Calculated properties

crystal & case & method & remark & result \\
\hline
wurtzite Al0.67Sc0.33N(0001) thin-film capacitor with its top and bottom Ta(111) electrodes shorted together & 8 cation planes thick, ordered alloy with zigzag chains of the rarer cation, bcc Ta strained to fit the film, single domain & HSE06 band edges on the r2SCAN+rVV10 line-up & this method missed its lab check; the electrode is strained by up to 5.3%; an electrode reconstructed; an interface reacted & n-type SBH (polarization away from the interface) 1.40 eV; φBn at the interface where P points from the film into the electrode 0.94 eV; hole barrier height for polarization directed away from the interface 2.64 eV; Schottky barrier for holes ΦBp (P toward the contact) 3.11 eV \\
polar Pca2_1 Hf0.5Zr0.5O2(111) slab between the (0001) faces of two ruthenium electrodes shorted together & 6 cation planes thick, ordered alloy, hcp Ru strained to fit the film, abrupt single-domain model, polarization counted from cubic fluorite, with 1 O added for each outermost cation at its top interface, polarized toward the top interface & RPBE on r2SCAN+rVV10 geometries & the same calculation in HSE06 missed its lab check & n-type SBH (polarization away from the interface) 1.69 eV; φBn at the interface where P points from the film into the electrode 2.37 eV; hole barrier height for polarization directed away from the interface 2.46 eV; Schottky barrier for holes ΦBp (P toward the contact) 1.77 eV \\
P4mm BaTiO3(001) ferroelectric capacitor with SrO-terminated SrRuO3(001) top and bottom electrodes in short circuit & 17 cation planes thick, ending in TiO2, cubic perovskite SrRuO3 strained to fit the film, abrupt single-domain model, with Hf in place of all the outermost cations at its top interface, polarized away from the top interface & HSE06 band edges on the r2SCAN+rVV10 line-up & this method missed its lab check & n-type SBH (polarization away from the interface) 1.41 eV; φBn at the interface where P points from the film into the electrode 0.73 eV; hole barrier height for polarization directed away from the interface 1.91 eV; Schottky barrier for holes ΦBp (P toward the contact) 2.59 eV \\
a shorted capacitor of tetragonal (P4mm) PbTiO3 (001) between Pd(001) electrodes & 17 cation planes thick, ending in PbO, fcc Pd strained to fit the film, abrupt single-domain model & PBEsol with a finer k-mesh on r2SCAN+rVV10 geometries & the same calculation in HSE06 missed its lab check & n-type SBH (polarization away from the interface) 1.22 eV; φBn at the interface where P points from the film into the electrode 0.50 eV; hole barrier height for polarization directed away from the interface 0.45 eV; Schottky barrier for holes ΦBp (P toward the contact) 1.16 eV \\
P4mm PbTiO3(001) ferroelectric capacitor with RuO2-terminated SrRuO3(001) top and bottom electrodes in short circuit & film: 17 cation layers, termination: PbO, biaxial strain: -2%, electrodes: SrRuO3 (cubic perovskite) strained to the film, model: abrupt single-domain & PBEsol with a finer k-mesh on r2SCAN+rVV10 geometries & the same calculation in HSE06 missed its lab check; sensitive to spin; carriers spilled into the film in r2SCAN+rVV10, so barriers and fields reflect a pinned band edge, not the interface & n-type SBH (polarization away from the interface) 1.19 eV; φBn at the interface where P points from the film into the electrode -0.24 eV; hole barrier height for polarization directed away from the interface 0.51 eV; Schottky barrier for holes ΦBp (P toward the contact) 1.93 eV \\
polar Pca2_1 Hf0.5Zr0.5O2(001) slab between the (110) faces of two vanadium electrodes shorted together & single-domain cation-ordered film of 8 cation layers, sharp interfaces, bcc V electrodes strained to the film lattice, P relative to cubic fluorite & LDA on r2SCAN+rVV10 geometries & the same calculation in HSE06 missed its lab check & n-type SBH (polarization away from the interface) 0.84 eV; φBn at the interface where P points from the film into the electrode 0.45 eV; hole barrier height for polarization directed away from the interface 3.14 eV; Schottky barrier for holes ΦBp (P toward the contact) 3.54 eV \\
short-circuited capacitor of tetragonal P4mm BaTiO3(001) with Ni-terminated NiAl(001) electrodes & 16 cation planes thick, ending in TiO2 below and BaO above, CsCl-type NiAl strained to fit the film, abrupt single-domain model, polarized toward the top interface & spin-polarized r2SCAN+rVV10 on geometries relaxed without spin & the same calculation in HSE06 missed its lab check; a band edge is near the Fermi level in r2SCAN+rVV10, so carriers may spill into the film & n-type SBH (polarization away from the interface) 0.28 eV; φBn at the interface where P points from the film into the electrode 0.24 eV; hole barrier height for polarization directed away from the interface 1.95 eV; Schottky barrier for holes ΦBp (P toward the contact) 1.99 eV \\
metal–ferroelectric–metal stack (P4mm KNbO3 (001) film, TiN (001) electrodes, short-circuited) & 17 cation planes thick, ending in KO, rock-salt TiN strained to fit the film, abrupt single-domain model, polarity named as it started & PBEsol with a finer k-mesh on r2SCAN+rVV10 geometries & the same calculation in HSE06 missed its lab check; the electrode is strained by up to 6.0%; the film lost most of its polarization as it relaxed; carriers spilled into the film in r2SCAN+rVV10, so barriers and fields reflect a pinned band edge, not the interface; rough, as the potential in the film isn't linear & n-type SBH (polarization away from the interface) -0.43 eV; φBn at the interface where P points from the film into the electrode -0.46 eV; hole barrier height for polarization directed away from the interface 1.95 eV; Schottky barrier for holes ΦBp (P toward the contact) 1.98 eV \\
T-phase (P4mm) PbTiO3 (001) layer between two grounded Pt (001) contacts & 17 cation planes thick, ending in TiO2, fcc Pt strained to fit the film, abrupt single-domain model & TASK on r2SCAN+rVV10 geometries & the same calculation in HSE06 missed its lab check & n-type SBH (polarization away from the interface) 1.04 eV; φBn at the interface where P points from the film into the electrode 0.48 eV; hole barrier height for polarization directed away from the interface 1.49 eV; Schottky barrier for holes ΦBp (P toward the contact) 2.05 eV \\
a shorted capacitor of wurtzite AlN (0001) between Hf-ended HfN(111) electrodes & 8 cation planes thick, rock-salt HfN strained to fit the film, abrupt single-domain model & self-consistent HSE06 on r2SCAN+rVV10 geometries & the same calculation in HSE06 missed its lab check; a hybrid is unreliable in the metal & n-type SBH (polarization away from the interface) 0.80 eV; φBn at the interface where P points from the film into the electrode 2.53 eV; hole barrier height for polarization directed away from the interface 4.91 eV; Schottky barrier for holes ΦBp (P toward the contact) 3.18 eV \\
short-circuited capacitor of (100)-oriented tetragonal HfO2 (space group P42/nmc) with (110)-oriented molybdenum electrodes & 8 cation planes thick, clamped to the polar phase's lattice, pseudocubic indices, fourfold axis in the plane along the polar phase's long axis, bcc Mo strained to fit the film, abrupt single-domain model & HSE06 band edges on the r2SCAN+rVV10 line-up & this method missed its lab check & electron barrier height averaged over both interfaces 1.84 eV; hole barrier height averaged over both interfaces 4.30 eV \\
a shorted capacitor of tetragonal (P4mm) BaTiO3 (001) between Cr(001) electrodes & 17 cation planes thick, ending in BaO, bcc Cr strained to fit the film, abrupt single-domain model, polarity named as it started & HSE06 band edges on the r2SCAN+rVV10 line-up & this method missed its lab check; the film lost most of its polarization as it relaxed; carriers spilled into the film in r2SCAN+rVV10, so barriers and fields reflect a pinned band edge, not the interface; rough, as the potential in the film isn't linear & n-type SBH (polarization away from the interface) -0.06 eV; φBn at the interface where P points from the film into the electrode -0.08 eV; hole barrier height for polarization directed away from the interface 3.32 eV; Schottky barrier for holes ΦBp (P toward the contact) 3.33 eV \\
short-circuited Cu(001)/Hf0.5Zr0.5O2(001)/Cu(001) capacitor with the film in the ferroelectric Pca2_1 phase & 8-cation-layer film, cation-ordered, fcc Cu electrodes strained to the film's lattice, monodomain, sharp interfaces, polarization referenced to the cubic fluorite phase & RPBE on r2SCAN+rVV10 geometries & the same calculation in HSE06 missed its lab check & n-type SBH (polarization away from the interface) 1.69 eV; φBn at the interface where P points from the film into the electrode 1.74 eV; hole barrier height for polarization directed away from the interface 2.46 eV; Schottky barrier for holes ΦBp (P toward the contact) 2.40 eV \\
capacitor at V = 0 (film: wurtzite Al0.67Sc0.33N (0001), both electrodes: TiN (111) with Ti termination) & 8 cation planes thick, ordered alloy with zigzag chains of the rarer cation, rock-salt TiN strained to fit the film, abrupt single-domain model, with 2/3 N added for each outermost cation at its top interface, polarized toward the top interface & LDA on r2SCAN+rVV10 geometries & the same calculation in HSE06 missed its lab check; the electrode is strained by up to 5.6% & n-type SBH (polarization away from the interface) 0.43 eV; φBn at the interface where P points from the film into the electrode 1.42 eV; hole barrier height for polarization directed away from the interface 2.37 eV; Schottky barrier for holes ΦBp (P toward the contact) 1.38 eV \\
wurtzite AlN(0001) capacitor with Hf(0001) electrodes under short-circuit boundary conditions & 8 cation planes thick, hcp Hf strained to fit the film, single domain & PBEsol with a finer k-mesh on r2SCAN+rVV10 geometries & the same calculation in HSE06 missed its lab check; an interface reacted & n-type SBH (polarization away from the interface) 1.96 eV; φBn at the interface where P points from the film into the electrode 2.33 eV; hole barrier height for polarization directed away from the interface 2.27 eV; Schottky barrier for holes ΦBp (P toward the contact) 1.91 eV \\
a shorted capacitor of polar (Pca21) Hf0.5Zr0.5O2 (001) between Mo(110) electrodes & 8 cation planes thick, ordered alloy, bcc Mo strained to fit the film, abrupt single-domain model, polarization counted from cubic fluorite, with 1 O removed for each outermost cation at its top interface, polarized toward the top interface & HSE06 band edges on the r2SCAN+rVV10 line-up & this method missed its lab check & n-type SBH (polarization away from the interface) 1.86 eV; φBn at the interface where P points from the film into the electrode 0.85 eV; hole barrier height for polarization directed away from the interface 3.87 eV; Schottky barrier for holes ΦBp (P toward the contact) 4.88 eV \\